Calculated properties

Compound  Space group  Case  Method  Remark  Result
Cs₂PtAuF₆  Fm3̄m, cubic  -  PBEsol  -  DOS near EF (about ±0.2 eV) 0.176 states/eV per atom
B1 HfC  -  under +1.12% shear between [001] and [110]  vdW-DF2  -  DOS near EF (about ±0.2 eV) 0.141 states/eV per atom; elastic strain energy 0.850 meV atom⁻¹; τ_shear 1.843 GPa
MoVN₂  Pmm2, orthorhombic  with the lattice vectors of NbVN₂  SCAN  -  DOS near EF (about ±0.2 eV) 0.509 states/eV per atom; average Fermi velocity 3.595 10⁵ m/s
Zr₂AuCuSi₄  P4̄m2, tetragonal  -  PBE  -  DOS near EF (about ±0.2 eV) 0.423 states/eV per atom
TiSTe  -  sheet, -0.75% uniaxial strain in its plane, at right angles to a shortest lattice vector  PBE  -  DOS near EF (about ±0.2 eV) 0.305 states/eV per atom
TaP  P6̄m2, hexagonal  -  PBE  -  DOS near EF (about ±0.2 eV) 0.157 states/eV per atom
Ti₂CrFe  P4/mmm, tetragonal  with the lattice vectors of V₂CrFe  PBE  -  DOS near EF (about ±0.2 eV) 0.900 states/eV per atom; average Fermi velocity 4.033 10⁵ m/s
Ni₄GeSi₃  R3, rhombohedral  -  LDA  -  DOS near EF (about ±0.2 eV) 0.335 states/eV per atom
AgMnSi  F4̄3m, cubic  -  PBEsol  -  DOS near EF (about ±0.2 eV) 0.237 states/eV per atom; average Fermi velocity 8.811 10⁵ m/s; electron spin polarization in an energy window around EF 66.28 %; maximum spin magnetic moment on a single atom 3.776 μ_B
InNbS₂Se₂  Pm, monoclinic  uniaxial [001] strain of +1.5%  revTPSS  doubtful  DOS near EF (about ±0.2 eV) 0.226 states/eV per atom
HfTi3N4  C2/m  +4.5% biaxial strain in the (001) plane  revTPSS  -  DOS near EF (about ±0.2 eV) 0.466 states/eV per atom
AuAgPb₃  C2, monoclinic  -  PBEsol  -  DOS near EF (about ±0.2 eV) 0.425 states/eV per atom